{"formula": "Ga4NPAs2(1 0 0)", "sg": "I-42m, no. 121", "case": "10.6-Å-thick slab", "xc": "r²SCAN", "mean distance to the nearest neighbour [Å]": 2.137, "distance between the film's outermost nuclei [Å]": 8.682, "shortest distance between two atoms [Å]": 1.897}
{"formula": "magnesium telluride (MgTe)", "sg": "R-3m, no. 166", "case": "freestanding sheet, 1 layer thick", "xc": "HSE06+D3", "calculated band gap [eV]": 3.75, "measured": "bulk MgTe (zincblende, F-43m): band gap = 3.4 eV (direct, low temperature)"}
{"formula": "Cs3ClBr2", "sg": "P-3m1, no. 164", "xc": "PET-MAD-S 1.6+D3(BJ) (machine-learned potential)", "elastic constant C44 [GPa]": 10.82, "Poisson's ratio (Hill average)": 0.308, "longitudinal speed of sound in a polycrystal [km/s]": 2.382, "transverse speed of sound in a polycrystal [km/s]": 1.256, "elastic Debye temperature [K]": 117.1}
{"formula": "CoIrLaP2", "sg": "I-4m2, no. 119", "case": "neutral Ir_La, 25-atom cell, μi = μi(pure element)", "xc": "HSE06", "remark": "doubtful: it includes the strain energy of another functional's geometry", "defect formation energy [eV]": 4.21}
{"formula": "Zr6GeBi2", "sg": "P-62m, no. 189", "xc": "PBEsol", "lowest optical phonon at the zone centre (negative if imaginary) [cm⁻¹]": 74.01}
{"formula": "MgYSc", "sg": "P4/nmm", "case": "(100) surface, 8.4 Å film", "xc": "PBEsol", "density of states within about 0.2 eV of the Fermi level [states/eV per atom]": 1.383}
{"formula": "Ru2Sr3LiO9", "sg": "P-3, no. 147", "case": "Ca_Sr (site 1 of 2), 1-in-9 replacement", "xc": "r2SCAN+SOC", "remark": "doubtful: it includes the strain energy of another functional's geometry", "substitution energy [eV]": 0.49}
{"formula": "CaPdNiAl5", "sg": "Imm2", "case": "neutral Ni vacancy, 32-atom cell", "xc": "r²SCAN", "density of states within about 0.4 eV of the Fermi level [states/eV per atom]": 0.335}
{"formula": "Nb3TaPb2Ba2O12", "sg": "I4mm, no. 107", "xc": "MACE-MPA-0 (machine-learned potential)", "volume [Å³ per atom]": 14.1}
{"formula": "Ba3SiS3O2", "sg": "Cmm2, no. 35", "xc": "DD-r2SCANH", "onset of strong absorption (10 per μm) [eV]": 5.312, "reflectance at 589 nm [%]": 10.53, "refractive index at 589 nm": 1.961, "extinction coefficient at 589 nm": 0.000, "refractive index at 193 nm": 2.470, "extinction coefficient at 193 nm": 0.726}
{"formula": "WTa", "sg": "P-1, no. 2", "xc": "PET-OMat-S (machine-learned potential)", "volume [Å³ per atom]": 17.1}
{"formula": "Pt5S2Se3Te5", "sg": "P3m1, no. 156", "xc": "MS-PBEl", "density of states within about 0.4 eV of the Fermi level [states/eV per atom]": 0.306}
{"formula": "PtPdSe2O6", "sg": "P-1, no. 2", "xc": "rev-vdW-DF2", "mean electron mass [electron masses]": 1.46}
{"formula": "Pt2SSe2Te", "sg": "P2_1, no. 4", "case": "freestanding sheet, 1 layer thick", "xc": "mTASK", "remark": "doubtful", "ionization potential [eV]": 5.66}
{"formula": "Tl5BiSe4", "sg": "C2/m", "case": "(110) surface, 8.3 Å film", "xc": "PBEsol", "ionization potential [eV]": 4.62}
{"formula": "TlBaSb(10-10)", "sg": "P6_3mc, no. 186", "case": "4.2-Å-thick slab", "xc": "HISS", "electron affinity [eV]": 2.93}